Computed values

| compound | space group | functional | DOS within ~0.4 eV of EF [states/eV per atom] |
|---|---|---|---|
| HfCuGaAl | Pmmm, No. 47 | HISS | 0.245 |